Within MACE-MPA-0 (machine-learned potential), a (11-20)-oriented surface of BaRh2Zn in R-3m, rhombohedral (11.1 Å thick film) is found to have a γ_surf of 0.94 J/m².
Within r2SCAN meta-GGA, the (10-10) surface of Mg5Bi in P-62m (9.6 Å film) is found to have an average nearest-neighbour interatomic distance of 3.090 Å, a distance between the top and bottom atomic planes of the slab of 7.938 Å and a shortest nearest-neighbor distance of 3.001 Å.
A neutral aluminum vacancy defect (next to 6 Al, 2 Mo, 2 Ni and 2 Ti) in TiMoNi2Al4 in Pmm2, orthorhombic (32-atom host supercell) was studied in BLYP, where its D(E) averaged from about 0.4 eV below to about 0.4 eV above E_F equals 0.687 states/eV per atom.
Within r2SCAN meta-GGA, a substitutional bismuth impurity at the silicon site in Mg2Si in Fm-3m, cubic (substituted fraction x = 1/16) (remark: doubtful) is found to have a substitution energy of 0.09 eV.
A (010)-oriented surface of In3GaNAs3 in Cm, monoclinic (6.0 Å thick film) was studied in DFT (PBEsol), where its conduction band minimum below the vacuum level equals 4.45 eV.
Zr substituting for Nb in NbCo5 in F-43m (1 in 4) was studied in TM, where its D(E) averaged from about 0.4 eV below to about 0.4 eV above E_F equals 1.295 states/eV per atom, its spin polarisation of the electronic states near the Fermi level equals -62.78 %, its total spin magnetic moment of the cell equals 26.11 Bohr magnetons and its maximum atom-resolved spin moment equals 1.649 Bohr magnetons.
LaNiN in P42/mmc was studied in HSE06 hybrid DFT, where its elastic stiffness coefficient c33 equals 212.0 GPa, its elastic stiffness coefficient c44 equals 38.02 GPa and its VRH Poisson's ratio equals 0.328.
Within r2SCAN meta-GGA, Fe6B2Si in Immm, orthorhombic is found to have an a of 6.646 Å, a unit-cell edge length b of 6.901 Å and a unit cell dimension c of 7.836 Å.
Within HSE06 hybrid DFT, a (010)-oriented surface of ScZr4In in Cmmm, orthorhombic (7.1 Å thick film) (remark: doubtful: it includes the strain energy of another functional's geometry) is found to have a γ_surf of 2.13 J/m².
Within DFT (PBEsol), a (110)-oriented surface of Co4NiIn5 in P4/mmm, tetragonal (6.5 Å thick film) is found to have a D(E) averaged from about 0.2 eV below to about 0.2 eV above E_F of 1.025 states/eV per atom, a spin polarisation of the electronic states near the Fermi level of -39.72 % and a maximum atom-resolved spin moment of 0.613 Bohr magnetons.
Within N12, a (010)-oriented surface of PdAgS4 in P2/c, monoclinic (3.9 Å thick film) (remark: doubtful: it includes the strain energy of another functional's geometry) is found to have a γ_surf of 0.04 J/m².
Neutral interstitial sulfur in Pb4SnS4Se in Cm, monoclinic (30-atom supercell, referenced to the pure elements) was studied in HSE06 hybrid DFT (remark: doubtful: it includes the strain energy of another functional's geometry), where its defect formation energy equals 1.34 eV.